Computed values

1. Cu2ZnNiO5 [P2/m]: r²SCAN+U (remark: the magnetic order is undecided) max. atomic moment 1.65 μ_B, saturation magnetic polarisation Js 0.07 T, energetic preference for ferromagnetism over the lowest-lying alternative ordering -51 meV per magnetic atom
2. CoMoF6 [R-3]: r²SCAN+U+rVV10 density ρ 4.40 g cm⁻³, decomposition energy (negative if stable) -26 meV per atom
3. HfTiSbSe6 [P21/m]: r²SCAN+rVV10 net magnetization 0.0 μB per atom
4. tetragonal NaTaO3 [P4/mbm]: HSE06 calculated Eg^dir 4.21 eV, calculated band gap with SOC 3.66 eV; vs measured: NaTaO3 (perovskite): band gap = 4.0 eV (approximate value); NaTaO3 (perovskite, Pnma): band gap = 4.0 eV (powder, solid-state synthesis at 850 °C)